Simulation summary

DFT (PBEsol) run on Sr3Al2Sn2 [Immm], +4.5% biaxial strain in the (001) plane finished: largest Sn–ligand distance in the first coordination shell = 2.764 angstrom, out-of-plane strain ε_⊥ for the (001) orientation = -2.147 %
GW (G0W0@PBEsol) run on ordered Al0.75Ga0.25As [P-43m], under biaxial strain of -2.25% in the (111) plane finished: calculated smallest valence-to-conduction band gap at the same k-point = 1.620 eV; vs observed: unstrained Al0.75Ga0.25As (alloy, F-43m): smallest direct gap = 2.42 eV (300 K, Schottky barrier photoresponse)
CHGNet 0.3.0 (machine-learned potential) run on half-Heusler copper manganese antimonide (remark: not the ground state) finished: Hill-averaged shear modulus G_H = 11.05 GPa, modulus of elasticity (Hill average) = 31.91 GPa, elastic modulus C11 = 109.0 GPa, elastic modulus C12 = 87.53 GPa, elastic modulus C44 = 11.27 GPa, Poisson's ratio (Voigt–Reuss–Hill average) = 0.444
rVV10 run on WReTe4 [P-6m2], under 1 GPa pressure finished: spin polarisation in the vicinity of the Fermi level = 33.94 %, largest atomic spin magnetic moment = 0.550 μB
DFT (PBE) run on GeZrO4 [R-3m] finished: hole effective mass m_h* harmonically averaged over directions = 0.976 m_e
PET-OMAD-S (machine-learned potential) run on Cd2ZnSe3 [P3m1] finished: Hill-averaged shear modulus G_H = 18.17 GPa, modulus of elasticity (Hill average) = 49.00 GPa, elastic modulus C11 = 80.37 GPa, elastic modulus C12 = 40.01 GPa, elastic modulus C13 = 37.25 GPa, elastic modulus C33 = 94.64 GPa
DFT (PBE) run on MoS2, sheet, on the lattice of TaS2 finished: calculated band gap = 0.6 eV
DFT (PBE) run on MoCoSi [P-62m] finished: D(E) averaged from about 0.2 eV below to about 0.2 eV above E_F = 1.114 states/eV per atom